Relaxed structures from a DFT study of In on B's site at the B core of the 90° Shockley partial in BAs (F-43m)

They can include metastable forms and reference structures, such as a clean host or a free molecule. Learned potentials proposed many of the starting structures, and made any amorphous part.

The defect in the dipole's cell (As288B287In), relaxed in r2SCAN:
576
Lattice="16.5858 -16.6472 0.0114 18.557 16.6472 -0.0169 0 0 13.5337" pbc="T T T"
As 17.323 -14.204 0.021
B 19.233 -13.493 0.021
As 13.286 -11.442 0.018
As 19.15 -11.422 0.016
B 15.238 -10.738 0.018
B 21.067 -10.701 0.011
As 9.282 -8.679 0.019
As 15.205 -8.656 0.015
As 21.04 -8.647 0.01
B 11.257 -7.965 0.005
B 17.163 -7.965 0.014
As 17.183 -5.89 0.014
As 22.987 -5.911 0.005
B 24.934 -5.259 0.021
B 7.237 -5.203 0.015
B 13.27 -5.178 0.01
B 19.147 -5.201 0.01
As 24.967 -3.208 0.031
As 13.357 -3.093 0.012
As 19.232 -3.127 0.01
B 3.208 -2.428 0.02
B 15.372 -2.415 0.012
B 21.203 -2.446 0.002
As 15.604 -0.341 0.022
B 0.975 0.355 0.03
B 6.669 0.376 0.008
B 17.581 0.353 0.006
As 17.8 2.425 0.01
As 29.996 2.376 0.016
As 12.102 2.562 0.009
B 25.825 3.015 0.035
B 19.788 3.119 0.007
B 31.936 3.128 0.01
B 14.025 3.205 0.007
As 25.849 5.133 0.017
As 14.093 5.244 0.009
As 19.89 5.193 0.007
B 27.84 5.846 0.006
B 16.031 5.914 0.005
B 21.871 5.872 0.009
As 10.251 7.976 -0.006
As 16.057 7.97 0.006
As 21.9 7.955 0.006
B 12.19 8.637 0.016
B 23.866 8.643 0.011
B 17.996 8.663 0.003
As 12.182 10.676 0.032
As 17.975 10.733 0.001
As 23.845 10.734 0.002
B 14.103 11.373 -0.004
B 19.911 11.433 0.001
As 19.833 13.509 -0.001
B 15.938 14.179 -0.008
B 26.908 -2.583 0.109
As 2.974 -0.337 0.055
B 11.979 0.554 0.123
As 27.214 -0.588 0.41
In 9.945 0.41 0.938
As 29.488 -0.556 1.544
As 10.301 -3 1.607
As 9.233 2.734 1.618
B 7.356 5.979 1.648
As 14.406 -14.214 1.71
B 16.331 -13.5 1.712
As 16.236 -11.428 1.708
As 22.038 -11.396 1.693
B 12.257 -10.783 1.708
B 18.172 -10.729 1.707
As 12.238 -8.673 1.702
As 18.138 -8.659 1.704
As 23.928 -8.641 1.68
B 8.291 -7.967 1.713
B 14.214 -7.97 1.708
B 20.08 -7.96 1.702
B 25.875 -8.003 1.697
As 25.874 -5.975 1.706
As 14.234 -5.876 1.709
As 20.098 -5.896 1.702
As 8.287 -5.845 1.702
B 16.218 -5.194 1.707
B 22.047 -5.215 1.698
B 10.28 -5.125 1.656
As 4.241 -3.105 1.716
As 16.307 -3.115 1.711
As 22.117 -3.149 1.699
B 29.7 -2.582 1.696
B 24.068 -2.49 1.715
B 6.204 -2.376 1.732
B 12.409 -2.354 1.689
B 18.296 -2.425 1.702
As 18.501 -0.352 1.693
As 24.243 -0.407 1.682
B 20.497 0.344 1.668
B 33.225 0.347 1.683
B 14.754 0.363 1.748
As 14.911 2.445 1.706
As 20.75 2.413 1.691
As 3.637 2.454 1.704
B 28.871 2.983 1.704
B 16.871 3.129 1.704
B 22.784 3.076 1.693
B 5.514 3.192 1.685
B 11.171 3.301 1.684
As 28.828 5.12 1.696
As 16.969 5.201 1.699
As 22.859 5.167 1.697
As 11.217 5.311 1.691
B 24.86 5.832 1.718
B 13.15 5.945 1.699
B 18.929 5.893 1.698
As 13.163 7.977 1.707
As 18.965 7.968 1.697
As 24.876 7.952 1.704
B 15.092 8.661 1.698
B 20.922 8.661 1.696
As 15.073 10.713 1.697
As 20.907 10.745 1.695
B 16.992 11.42 1.692
B 22.86 11.452 1.696
As 16.917 13.486 1.686
B 18.826 14.2 1.689
As 18.609 16.291 1.694
B 27.804 -5.321 1.755
As 27.8 -3.293 1.799
As 6.046 -0.273 1.846
As 12.806 -0.291 1.768
B 3.966 0.375 1.756
As 26.741 2.314 1.776
B 26.198 0.284 1.938
As 9.855 -0.365 3.318
As 32.273 -0.384 3.341
B 23.312 0.307 3.345
B 30.234 0.31 3.315
B 8.307 3.365 3.321
As 17.329 -14.204 3.402
B 19.238 -13.491 3.404
As 13.281 -11.45 3.397
As 19.15 -11.425 3.397
B 15.236 -10.744 3.397
B 21.069 -10.719 3.392
As 9.28 -8.685 3.401
As 15.205 -8.662 3.396
As 21.037 -8.663 3.391
B 11.252 -7.957 3.39
B 17.163 -7.969 3.395
B 22.967 -7.975 3.381
As 17.185 -5.894 3.395
As 22.973 -5.938 3.388
As 11.26 -5.839 3.378
B 24.915 -5.316 3.392
B 13.258 -5.163 3.401
B 19.146 -5.201 3.392
B 7.305 -5.123 3.406
As 24.931 -3.298 3.398
As 30.639 -3.208 3.407
As 13.325 -3.068 3.413
As 19.231 -3.13 3.391
As 7.294 -2.994 3.408
B 3.194 -2.434 3.398
B 9.412 -2.386 3.369
B 15.359 -2.409 3.41
B 21.194 -2.443 3.387
As 21.362 -0.368 3.372
As 2.969 -0.34 3.405
B 0.991 0.357 3.385
B 17.597 0.354 3.416
As 17.809 2.427 3.395
As 23.719 2.365 3.414
As 29.965 2.384 3.376
As 12.016 2.472 3.378
As 6.458 2.568 3.406
B 13.973 3.136 3.392
B 19.798 3.118 3.387
B 31.924 3.117 3.376
As 25.844 5.127 3.435
As 14.063 5.206 3.39
As 19.897 5.196 3.387
As 8.309 5.358 3.351
B 27.84 5.837 3.397
B 16.013 5.889 3.39
B 21.88 5.878 3.388
B 10.252 5.973 3.379
As 10.254 7.997 3.389
As 16.046 7.954 3.388
As 21.913 7.97 3.386
B 12.196 8.641 3.403
B 17.988 8.654 3.388
B 23.888 8.669 3.392
As 12.189 10.672 3.422
As 17.97 10.726 3.384
As 23.883 10.779 3.386
B 14.101 11.385 3.396
B 19.905 11.426 3.384
As 19.825 13.502 3.378
B 15.936 14.181 3.375
B 26.827 -2.595 3.506
As 15.6 -0.336 3.454
B 11.819 0.372 3.465
B 25.815 3.007 3.477
B 6.939 0.576 3.707
As 26.518 -0.593 3.809
B 8.554 0.569 4.503
As 24.234 -0.563 4.929
B 33.215 0.346 5.042
As 9.18 2.54 4.95
As 14.39 -14.218 5.087
B 16.322 -13.507 5.091
As 16.23 -11.433 5.09
As 22.031 -11.38 5.096
B 12.281 -10.752 5.089
B 18.167 -10.735 5.089
As 12.254 -8.659 5.082
As 18.133 -8.664 5.087
As 23.928 -8.629 5.08
B 8.288 -7.974 5.096
B 14.223 -7.963 5.087
B 20.073 -7.969 5.082
B 25.872 -7.984 5.091
As 25.874 -5.954 5.098
As 8.29 -5.856 5.096
As 14.243 -5.877 5.086
As 20.089 -5.91 5.083
B 27.809 -5.304 5.125
B 10.285 -5.163 5.096
B 16.225 -5.196 5.087
B 22.033 -5.237 5.079
As 22.087 -3.189 5.079
As 4.218 -3.123 5.085
As 10.307 -3.065 5.085
As 16.318 -3.12 5.09
B 24.027 -2.576 5.074
B 29.659 -2.506 5.086
B 6.153 -2.372 5.086
B 12.355 -2.361 5.129
B 18.306 -2.425 5.086
As 18.517 -0.351 5.097
As 29.476 -0.412 5.053
B 20.491 0.35 5.075
B 3.836 0.373 5.113
As 14.892 2.439 5.092
As 20.739 2.42 5.084
As 3.627 2.463 5.089
B 16.865 3.123 5.083
B 22.754 3.098 5.084
B 28.953 3.086 5.095
B 5.508 3.22 5.097
B 11.125 3.18 5.065
As 11.175 5.238 5.066
As 16.965 5.197 5.082
As 22.85 5.181 5.085
As 28.879 5.173 5.084
B 13.12 5.901 5.082
B 18.929 5.887 5.079
B 24.846 5.855 5.102
B 7.356 5.991 5.056
As 13.146 7.95 5.089
As 18.964 7.963 5.078
As 24.871 7.961 5.088
B 15.084 8.638 5.08
B 20.921 8.655 5.079
As 15.072 10.692 5.078
As 20.902 10.737 5.075
B 16.989 11.416 5.075
B 22.853 11.441 5.076
As 16.919 13.488 5.069
B 18.831 14.2 5.069
As 18.623 16.292 5.053
As 27.798 -3.274 5.16
As 5.791 -0.285 5.166
As 12.552 -0.267 5.25
B 14.619 0.368 5.154
As 26.987 2.347 5.165
B 27.529 0.306 5.325
As 8.643 -0.261 6.465
B 9.131 -2.336 6.679
As 21.447 -0.376 6.729
As 32.348 -0.377 6.743
B 23.493 0.306 6.7
B 30.408 0.305 6.713
As 23.759 2.373 6.745
B 8.339 3.263 6.68
As 8.316 5.292 6.727
As 17.319 -14.204 6.786
B 19.228 -13.492 6.787
As 13.286 -11.444 6.783
As 19.147 -11.42 6.782
B 15.238 -10.739 6.783
B 21.062 -10.694 6.778
As 9.283 -8.684 6.788
As 15.205 -8.658 6.78
As 21.037 -8.642 6.777
B 11.262 -7.979 6.778
B 17.163 -7.967 6.779
B 22.972 -7.948 6.77
As 11.281 -5.881 6.766
As 17.185 -5.892 6.78
As 22.986 -5.906 6.776
B 24.934 -5.258 6.789
B 7.253 -5.174 6.782
B 13.272 -5.185 6.78
B 19.148 -5.202 6.776
As 24.968 -3.207 6.798
As 30.639 -3.226 6.761
As 7.182 -3.081 6.776
As 13.357 -3.097 6.782
As 19.236 -3.129 6.777
B 3.204 -2.429 6.787
B 15.372 -2.418 6.78
B 21.206 -2.445 6.768
As 2.968 -0.338 6.818
As 15.603 -0.342 6.795
B 0.971 0.355 6.79
B 17.583 0.352 6.775
As 17.801 2.425 6.776
As 29.995 2.376 6.782
As 6.48 2.495 6.777
As 12.066 2.555 6.79
B 25.826 3.014 6.802
B 19.789 3.12 6.773
B 31.935 3.127 6.775
B 14.005 3.177 6.775
As 25.85 5.132 6.784
As 14.077 5.227 6.776
As 19.891 5.194 6.774
B 27.84 5.843 6.774
B 10.247 5.948 6.756
B 16.021 5.903 6.773
B 21.873 5.875 6.776
As 10.25 7.978 6.763
As 16.051 7.963 6.773
As 21.904 7.961 6.774
B 12.189 8.637 6.783
B 17.992 8.659 6.77
B 23.873 8.653 6.779
As 12.182 10.675 6.799
As 17.973 10.73 6.767
As 23.855 10.749 6.772
B 14.102 11.373 6.762
B 19.909 11.431 6.767
As 19.829 13.507 6.765
B 15.936 14.178 6.757
B 26.908 -2.583 6.876
B 6.708 0.397 6.856
B 11.619 0.568 7.05
As 27.214 -0.588 7.177
B 9.965 0.559 7.76
As 29.489 -0.556 8.31
As 9.327 2.542 8.306
As 23.928 -8.643 8.449
B 10.284 -5.135 8.421
As 10.308 -3.017 8.36
B 12.396 -2.356 8.449
As 24.245 -0.407 8.45
B 20.505 0.344 8.432
B 33.218 0.346 8.444
B 5.498 3.21 8.448
B 7.357 5.974 8.415
As 14.402 -14.215 8.475
B 16.326 -13.499 8.477
As 16.233 -11.428 8.474
As 22.031 -11.386 8.457
B 12.259 -10.789 8.477
B 18.168 -10.728 8.472
As 12.241 -8.683 8.471
As 18.136 -8.658 8.47
B 8.291 -7.966 8.479
B 14.216 -7.975 8.475
B 20.077 -7.958 8.469
B 25.874 -8.003 8.465
As 25.874 -5.975 8.474
As 14.239 -5.883 8.474
As 20.097 -5.895 8.469
As 8.29 -5.841 8.468
B 27.804 -5.32 8.522
B 16.222 -5.199 8.473
B 22.045 -5.209 8.466
As 4.229 -3.106 8.483
As 16.311 -3.12 8.474
As 22.117 -3.146 8.467
B 29.7 -2.582 8.462
B 24.069 -2.489 8.483
B 6.182 -2.364 8.498
B 18.3 -2.427 8.467
As 18.513 -0.353 8.453
As 12.744 -0.282 8.522
B 3.922 0.377 8.522
B 14.715 0.366 8.489
As 26.741 2.313 8.543
As 14.907 2.442 8.468
As 20.753 2.413 8.456
As 3.624 2.46 8.469
B 28.871 2.981 8.471
B 16.87 3.127 8.468
B 22.786 3.077 8.459
B 11.18 3.306 8.452
As 28.829 5.117 8.463
As 16.967 5.198 8.465
As 22.861 5.168 8.463
As 11.203 5.309 8.462
B 24.861 5.833 8.484
B 13.142 5.935 8.466
B 18.928 5.892 8.464
As 13.158 7.971 8.473
As 18.964 7.967 8.463
As 24.877 7.953 8.471
B 15.088 8.655 8.465
B 20.922 8.661 8.463
As 15.07 10.71 8.464
As 20.904 10.744 8.461
B 16.989 11.417 8.458
B 22.857 11.454 8.463
As 16.912 13.484 8.45
B 18.818 14.198 8.452
As 18.597 16.289 8.453
As 27.799 -3.293 8.566
As 5.969 -0.266 8.615
B 26.199 0.284 8.706
As 9.864 -0.243 9.763
B 8.339 3.281 10.027
B 22.965 -7.97 10.143
As 11.263 -5.845 10.137
B 9.41 -2.306 10.054
As 21.363 -0.367 10.139
As 32.273 -0.384 10.108
B 23.313 0.307 10.112
B 30.233 0.309 10.082
B 0.963 0.356 10.145
As 29.965 2.383 10.144
As 12.033 2.483 10.137
As 6.446 2.577 10.145
B 31.924 3.115 10.145
As 8.325 5.305 10.084
B 10.248 5.967 10.146
B 19.9 11.424 10.149
As 19.813 13.499 10.142
B 15.935 14.18 10.142
As 17.32 -14.202 10.166
B 19.227 -13.484 10.167
As 13.282 -11.452 10.166
As 19.144 -11.42 10.162
B 15.235 -10.745 10.165
B 21.063 -10.714 10.157
As 9.281 -8.686 10.167
As 15.205 -8.664 10.165
As 21.035 -8.659 10.157
B 11.253 -7.961 10.155
B 17.163 -7.97 10.163
As 17.186 -5.895 10.163
As 22.972 -5.935 10.153
B 24.915 -5.316 10.159
B 13.261 -5.169 10.163
B 19.146 -5.201 10.16
B 7.304 -5.111 10.166
As 24.932 -3.298 10.165
As 30.638 -3.21 10.174
As 13.328 -3.075 10.166
As 19.232 -3.13 10.158
As 7.287 -2.971 10.16
B 3.175 -2.434 10.16
B 15.362 -2.41 10.166
B 21.194 -2.441 10.155
As 2.924 -0.342 10.162
As 15.612 -0.336 10.182
B 11.81 0.402 10.197
B 17.603 0.353 10.162
As 17.811 2.427 10.156
As 23.72 2.365 10.181
B 25.816 3.008 10.244
B 13.984 3.144 10.157
B 19.799 3.119 10.151
As 25.844 5.127 10.201
As 14.066 5.209 10.156
As 19.898 5.196 10.153
B 27.84 5.836 10.163
B 16.014 5.891 10.156
B 21.881 5.879 10.153
As 10.25 7.992 10.157
As 16.046 7.954 10.154
As 21.913 7.97 10.152
B 12.193 8.637 10.169
B 17.987 8.653 10.154
B 23.889 8.672 10.157
As 12.188 10.669 10.189
As 17.967 10.724 10.15
As 23.882 10.783 10.151
B 14.1 11.383 10.162
B 26.828 -2.595 10.274
B 6.844 0.571 10.379
As 26.519 -0.592 10.577
B 8.491 0.549 11.016
As 24.233 -0.563 11.697
As 9.172 2.5 11.702
As 12.254 -8.656 11.849
As 23.929 -8.638 11.829
B 22.032 -5.237 11.846
B 10.284 -5.139 11.833
As 22.086 -3.189 11.846
As 4.201 -3.129 11.842
As 10.309 -3.025 11.796
B 24.027 -2.576 11.842
B 6.127 -2.373 11.84
As 29.478 -0.412 11.822
B 33.212 0.345 11.813
B 20.487 0.35 11.839
As 3.616 2.469 11.845
B 16.871 3.125 11.847
B 5.503 3.22 11.85
B 11.125 3.165 11.823
As 11.173 5.229 11.832
As 16.969 5.199 11.847
B 13.121 5.899 11.849
B 18.931 5.888 11.845
B 7.358 5.977 11.79
As 18.963 7.963 11.844
B 15.084 8.638 11.846
B 20.92 8.653 11.845
As 15.072 10.692 11.845
As 20.898 10.734 11.84
B 16.989 11.416 11.842
B 22.846 11.436 11.84
As 16.918 13.488 11.837
B 18.829 14.2 11.837
As 18.618 16.292 11.824
As 14.389 -14.218 11.856
B 16.321 -13.507 11.86
As 16.23 -11.433 11.859
As 22.029 -11.382 11.855
B 12.281 -10.751 11.857
B 18.166 -10.734 11.857
As 18.133 -8.664 11.856
B 8.289 -7.97 11.858
B 14.223 -7.962 11.854
B 20.073 -7.969 11.851
B 25.871 -7.986 11.856
As 25.874 -5.956 11.865
As 14.243 -5.876 11.852
As 20.089 -5.91 11.852
As 8.287 -5.85 11.855
B 27.808 -5.306 11.891
B 16.225 -5.195 11.853
As 27.798 -3.275 11.927
As 16.316 -3.118 11.854
B 29.66 -2.507 11.854
B 12.372 -2.356 11.879
B 18.303 -2.424 11.851
As 5.707 -0.279 11.883
As 12.643 -0.277 11.927
As 18.512 -0.35 11.857
B 3.778 0.382 11.856
B 14.664 0.364 11.87
As 26.987 2.347 11.932
As 14.903 2.444 11.853
As 20.737 2.42 11.85
B 22.754 3.099 11.851
B 28.953 3.086 11.863
As 22.849 5.181 11.851
As 28.879 5.174 11.851
B 24.846 5.856 11.868
As 13.146 7.949 11.855
As 24.871 7.962 11.854
B 27.53 0.306 12.093
As 8.428 -0.468 12.82
B 9.086 -2.399 13.378
B 8.316 3.292 13.429
B 22.975 -7.957 13.528
As 11.275 -5.857 13.524
As 30.64 -3.225 13.529
As 7.152 -3.124 13.531
As 21.439 -0.376 13.497
As 32.35 -0.377 13.515
B 23.489 0.306 13.468
B 30.41 0.305 13.483
As 23.757 2.374 13.512
As 6.476 2.486 13.524
As 8.305 5.309 13.47
B 10.246 5.944 13.519
